[GGA-PBEsol] Ga3PAs2 [Imm2]: volume = 21.8 Å^3/atom